With HSE06, we obtain for MnFe4Pt3Pd4 [Pmmm] (+4.5% shear strain between [100] and [010]) (remark: not the ground state) a net magnetization of 1.7 μB/atom.
With r2SCAN+rVV10, we obtain for SnSi3O6 [R3] (R3 order with 50% unlike pairs) a volume per atom of 12 Å³/atom.
With r²SCAN, we obtain for Ba2CoZnO2S2 [P3m1] a volume per atom of 21 Å³/atom.
With HSE06, we obtain for PtNi4 [I4/mmm] (spins ferromagnetic) (remark: doubtful: the cell isn't fully relaxed) a net magnetization of 0.8 μB/atom.
Calculations on ordered Mg0.25Cd0.75Se0.25Te0.75 [P3m1] (biaxially strained by -3.6% in the (0001) plane) with MN15-L yield a 50th-percentile optical transition energy of 4.905 eV.
With rev-vdW-DF2, we obtain for GeSb4S7 [P-3m1] (+1.5% biaxial strain in the (0001) plane, other dimensions held) a strain-induced change in total energy of 3.863 meV/atom and an average in-plane stress (σxx + σyy)/2 (tensile > 0) of 1.807 GPa.
Calculations on CoAg2 [I4/mmm] with WC (remark: doubtful: it includes the strain energy of another functional's geometry) yield an enthalpy of formation of 0.4 eV atom⁻¹.
Calculations on ordered Mg4Ag3Al0.5Ga0.5 [I4/mmm] with PBEsol yield an enthalpy of formation of -0.2 eV atom⁻¹.